Computed values

| compound | case | method | Si-Si bond length of the newly formed bond in the product [Å] | Cl-Si internuclear distance across the new bond in the optimized product structure [Å] |
|---|---|---|---|---|
| Si(001)-(2×1):H surface with SB steps of the nonrebonded type, bare only at the reaction site | reaction SiH3Cl(g) → SiH3* + Cl* (dissociative adsorption) at two neighbouring atoms of a step's edge (bare Si and bare Si), 4.73 nm² surface cell | r²SCAN+rVV10 | 2.36 | 2.09 |